Simulation summary

- PbGe4 (Imm2): LDA computed band gap 0.00 eV
- rhombohedral PtBi2Se (R-3m), neutral Bi vacancy, 28 atoms per supercell: r2SCAN+SOC density of states within about 0.4 eV of the Fermi level 0.469 states/eV per atom
- monoclinic Sn2Ge4Te3S3 (Pm): r2SCAN (remark: doubtful) hole mass (harmonic mean over directions) 0.294 m_e
- tetragonal Mn3FeNi2 (P4/mmm): PBEsol formation energy 0.08 eV/atom
- tetragonal V2Co2Zn (P4/mbm), neutral vanadium-on-Zn antisite defect, 30 atoms per supercell: r2SCAN mean outward shift of the defect site's first shell of neighbours -0.011 Å, largest shift of a host atom 0.054 Å
- orthorhombic CdHg4S2Se3 (Imm2), (100) face, 8.5 Å thick: PBEsol surface energy 0.23 J/m2
- monoclinic Pt2AuAg8 (C2/m): rMS-RPBEl (remark: doubtful: it includes the strain energy of another functional's geometry) formation energy 0.01 eV/atom
- hexagonal BaSr4InAl5 (P-6m2): r2SCAN-L density of states within about 0.4 eV of the Fermi level 0.588 states/eV per atom
- monoclinic Rb2CaZn2SeS3 (Cm): r2SCAN+D4 static dielectric constant 9.0
- orthorhombic Rh2Sn (Pnma), (110) face, 8.4 Å thick: HSE12 computed band gap 0.00 eV
- rhombohedral Ba2ScBiO6 (R-3), neutral Ba vacancy, 30 atoms per supercell, pure elements as reference: PBEsol formation energy 9.34 eV
- MnP-type PdSi, Co substituting for Pd, substituted fraction x = 1/16: HSE06 substitution energy 0.81 eV
- cubic HfRhNiSn (F-43m): PBEsol volume 15.9 Å³/atom
- tetragonal Fe2CoPt (I-4m2), neutral Fe-on-Pt antisite defect, 36 atoms per supercell, pure elements as reference: PBEsol formation energy 0.86 eV
- triclinic K4PdP2S8 (P-1), N substituting for S (site 4 of 4), substituted fraction x = 1/16: HSE06 computed widest gap near the Fermi level 1.962 eV, computed gap between filled and empty levels 1.962 eV, net spin moment of the cell 1 μB, largest spin moment on one atom 0.492 μB
- Pd3AuSn2Sb6 (R-3), Cd substituting for Pd, 1 in 6: HSE06 density of states within about 0.4 eV of the Fermi level 0.374 states/eV per atom
- ThSi2-type YSi2 (I41/amd), (110) surface, 8.3 Å film: r2SCAN surface energy 0.74 J/m2
- Ir3Zn (I4/mmm), (100) surface, 3.8 Å film: vdW-DF3-opt2 work function 5.21 eV
- V5Sb4 (I4/m), Nb substituting for V (12-fold site), 1 in 15: r2SCAN lattice constant a 9.898 Å, lattice constant c 3.441 Å, mean distance from the doped site to its 12 nearest neighbours 2.830 Å, change in volume per atom 0.777 %
- Mo8Cr (I4/mmm), (110) surface, 13.1 Å film: MS1 work function 4.61 eV
- In3Se4 (C2/m), (110) surface, 7.6 Å film: PET-OMat-S (machine-learned potential) surface energy 0.15 J/m2
- Ga7AlP7As (Cm), Ge substituting for P (site 1 of 7), 1 in 14: r2SCAN substitution energy 1.68 eV
- epsilon-Au3In, (001) face, 10.3 Å thick: r2SCAN+SOC (remark: doubtful: it includes the strain energy of another functional's geometry) surface energy 0.66 J/m2
- Ni2Cu7 (P-62m), neutral Cu vacancy (11-fold site), 27-atom cell, Ni-rich: r2SCAN formation energy 0.92 eV